Task: estimate the DFT (r2SCAN) result for Y$_2$ZnO$_2$ [I4/mmm].
Answer: density 5.06 g/cm³, energy above competing phases 153 meV/atom, cohesive energy 5.65 eV/atom and states at Fermi level 0.21 per eV per atom

Q: What does AMSET without the carriers' screening of phonons (r2SCAN's bands fitted to HSE06's, with spin-orbit coupling) give for CsK(BH4)2 [R-3m]?
A: The mobility of electrons at 600 K by AMSET is 4 cm²/(V s), the peak power factor with electrons at 600 K by AMSET is 3.7 μW/(cm K²), the Seebeck coefficient with 10¹⁹ electrons per cm³ at 600 K by AMSET is -430 μV/K, the peak figure of merit with electrons at 600 K for an assumed lattice is 0.19, the mobility of electrons at 600 K by AMSET along the second-best axis is 4 cm²/(V s) and the rate at which polar phonons scatter electrons in the pure crystal at 600 K is 736.9 per ps.

Task: estimate the r2SCAN+rVV10 result for In$_4$Te [I4/m].
Answer: net moment 0.00 μB per atom

Q: What does DFT (r2SCAN) give for inverse Heusler Co2FeAl [F-43m]?
A: The volume is 11.6 Å³ per atom.

Task: estimate the a calculation of effective masses (r2SCAN on HSE06's structure, without spin-orbit coupling) result for LiTl(CN)4 [P-43m].
Answer: density-of-states mass of the electrons 9.87 mₑ, density-of-states mass of the holes 30.06 mₑ, mean hole mass 11.14 mₑ, electrons' least distance to the next band, among the states near their edge 1.64 eV, electron mass in the lightest direction 18.94 mₑ and electron mass in the heaviest direction 18.94 mₑ

Task: estimate the DFT (r2SCAN) result for HfVMo(2 1 1) surface [Imma].
Answer: surface energy 2.61 J/m²

Q: What does DFT (r2SCAN) give for zinc blende beryllium telluride?
A: The largest coupling of a longitudinal thickness vibration is 0.9 %, the largest longitudinal piezoelectric strain coefficient is 2.8 pC/N, the largest longitudinal piezoelectric stress coefficient is 0.29 C/m², the largest transverse coefficient e31,f of a clamped film is 0.25 C/m², the largest longitudinal piezoelectric voltage coefficient is 37.6 mV m/N and the largest harvesting figure e31,f²/ε is 0.9 GPa.

Q: What does DFT (r2SCAN) give for PrNi [Cmcm]?
A: The width of the hyperbolic range of photon energy is 0.00 eV, the chroma C* is 2, the lightness L* is 81, the redness a* is -2, the yellowness b* is 0.0 and the least plasma energy over polarisations is 3.25 eV.